Relaxed structures from a DFT study of Mn on B's site in BN (F-43m)

They can include metastable forms, forms that only their symmetry keeps from distorting, and reference structures, such as a clean host or a free molecule. Many lattices were held, and may come from another functional. Learned potentials proposed many of the starting structures, and made any amorphous part.

A supercell with the defect (107 B, 1 Mn and 108 N atoms, charge +1, net moment 3 μB), relaxed in HSE06:
216
Lattice="0 10.8294 0 -10.8294 0 0 0 0 10.8294" pbc="T T T"
B -9.022 1.805 0
B -5.421 1.805 0
Mn -1.72 1.805 0
B -7.22 3.612 0.001
B -3.643 3.649 0.012
B -10.793 3.665 0.017
B -9.01 5.429 0.002
B -5.425 5.425 0.003
B -1.807 5.427 0.005
B -10.826 7.22 0
B -7.217 7.22 0
B -3.614 7.22 0
B -7.22 10.827 -0.001
N -9.938 0.908 0.897
N -6.318 0.903 0.902
N -8.123 2.708 0.904
N -4.514 2.71 0.905
N -9.902 4.541 0.911
N -6.319 4.515 0.905
N -2.709 4.525 0.912
N -8.115 6.323 0.905
N -4.516 6.321 0.905
N -0.901 6.321 0.906
N -9.923 8.12 0.903
N -6.32 8.121 0.903
N -2.709 8.121 0.903
N -8.122 9.927 0.902
N -4.527 9.911 0.903
N -0.902 9.92 0.899
N -2.804 0.811 0.995
N -0.803 2.876 1.072
B -7.22 1.806 1.807
B -3.643 1.816 1.845
B -9.009 3.619 1.815
B -5.422 3.617 1.812
B -10.823 5.435 1.82
B -7.217 5.42 1.809
B -3.617 5.427 1.814
B -9.019 7.223 1.808
B -5.418 7.221 1.808
B -1.806 7.221 1.809
B -10.823 9.016 1.809
B -7.22 9.024 1.806
B -3.615 9.013 1.808
B -9.023 10.826 1.808
B -5.425 10.826 1.808
B -1.797 10.791 1.844
B -10.793 1.821 1.86
B -1.804 3.678 1.874
N -8.122 0.903 2.707
N -4.527 0.902 2.724
N -0.902 0.905 2.715
N -9.902 2.716 2.736
N -6.319 2.709 2.71
N -2.709 2.717 2.721
N -8.116 4.517 2.713
N -4.515 4.516 2.711
N -9.921 6.325 2.713
N -6.317 6.32 2.71
N -2.71 6.324 2.713
N -8.12 8.124 2.708
N -4.515 8.122 2.709
N -0.901 8.122 2.71
N -9.927 9.927 2.707
N -6.319 9.927 2.708
N -2.709 9.912 2.723
N -0.901 4.556 2.751
B -9.01 1.807 3.625
B -5.425 1.808 3.62
B -1.807 1.809 3.622
B -10.823 3.625 3.631
B -7.217 3.614 3.615
B -3.617 3.619 3.623
B -9.019 5.42 3.615
B -5.417 5.419 3.614
B -1.805 5.438 3.633
B -10.825 7.223 3.615
B -7.218 7.221 3.612
B -3.613 7.222 3.614
B -9.02 9.023 3.611
B -5.417 9.024 3.611
B -1.803 9.014 3.62
B -10.823 10.825 3.618
B -7.22 10.828 3.61
B -3.615 10.826 3.621
N -9.923 0.902 4.514
N -6.32 0.902 4.513
N -2.709 0.902 4.514
N -8.115 2.709 4.518
N -4.516 2.71 4.516
N -0.901 2.711 4.516
N -9.921 4.518 4.52
N -6.317 4.514 4.515
N -2.71 4.518 4.52
N -8.119 6.319 4.514
N -4.514 6.319 4.514
N -0.9 6.327 4.522
N -9.923 8.123 4.512
N -6.317 8.122 4.512
N -2.709 8.12 4.515
N -8.12 9.926 4.51
N -4.515 9.925 4.513
N -0.901 9.925 4.513
B -10.826 1.805 5.415
B -7.217 1.805 5.415
B -3.614 1.805 5.415
B -9.019 3.613 5.418
B -5.418 3.612 5.417
B -1.806 3.614 5.417
B -10.825 5.42 5.418
B -7.218 5.416 5.416
B -3.613 5.418 5.417
B -9.021 7.22 5.415
B -5.416 7.22 5.415
B -1.804 7.22 5.415
B -10.825 9.019 5.411
B -7.218 9.023 5.413
B -3.613 9.021 5.413
B -9.019 10.826 5.412
B -5.418 10.827 5.413
B -1.806 10.825 5.413
N -8.115 0.9 6.311
N -4.516 0.9 6.313
N -0.901 0.899 6.313
N -9.923 2.708 6.315
N -6.32 2.708 6.316
N -2.709 2.707 6.316
N -8.12 4.513 6.319
N -4.515 4.514 6.317
N -0.9 4.515 6.317
N -9.923 6.317 6.318
N -6.317 6.317 6.317
N -2.709 6.32 6.315
N -8.119 8.12 6.315
N -4.514 8.12 6.316
N -0.9 8.112 6.307
N -9.921 9.921 6.309
N -6.317 9.925 6.315
N -2.71 9.921 6.31
B -9.01 1.803 7.205
B -5.425 1.802 7.209
B -1.807 1.8 7.207
B -10.823 3.614 7.211
B -7.22 3.611 7.219
B -3.615 3.613 7.209
B -9.02 5.416 7.218
B -5.417 5.416 7.219
B -1.803 5.425 7.209
B -10.825 7.216 7.214
B -7.218 7.218 7.218
B -3.613 7.218 7.216
B -9.019 9.019 7.214
B -5.417 9.02 7.215
B -1.805 9.002 7.197
B -10.823 10.814 7.199
B -7.217 10.825 7.214
B -3.617 10.82 7.207
N -9.902 0.894 8.093
N -6.319 0.9 8.12
N -2.709 0.893 8.108
N -8.122 2.707 8.122
N -4.527 2.707 8.106
N -0.902 2.704 8.115
N -9.926 4.512 8.122
N -6.319 4.513 8.122
N -2.709 4.527 8.107
N -8.12 6.315 8.121
N -4.515 6.317 8.12
N -0.9 6.318 8.12
N -9.921 8.114 8.116
N -6.317 8.12 8.12
N -2.71 8.115 8.116
N -8.116 9.922 8.117
N -4.515 9.923 8.118
N -0.901 9.883 8.078
B -10.793 1.788 8.969
B -7.22 1.804 9.022
B -3.643 1.793 8.985
B -9.023 3.613 9.021
B -5.425 3.613 9.021
B -1.797 3.648 8.986
B -10.823 5.423 9.02
B -7.22 5.415 9.023
B -3.615 5.426 9.022
B -9.019 7.217 9.021
B -5.418 7.218 9.022
B -1.806 7.218 9.02
B -10.823 9.004 9.01
B -7.217 9.019 9.021
B -3.617 9.012 9.016
B -9.009 10.82 9.015
B -5.422 10.822 9.017
B -1.804 10.761 8.956
N -0.804 0.734 9.758
N -2.804 2.799 9.834
N -8.123 0.901 9.926
N -4.514 0.899 9.924
N -9.938 2.702 9.932
N -6.318 2.707 9.927
N -8.122 4.512 9.928
N -4.527 4.528 9.927
N -0.902 4.519 9.93
N -9.923 6.319 9.926
N -6.32 6.318 9.927
N -2.709 6.319 9.927
N -8.115 8.116 9.925
N -4.516 8.118 9.925
N -0.901 8.118 9.924
N -9.902 9.899 9.918
N -6.319 9.925 9.925
N -2.709 9.914 9.918
B -9.01 9.01 10.828
B -5.425 9.014 10.827
B -1.807 9.012 10.825
B -10.793 10.775 10.813
B -3.643 10.79 10.818
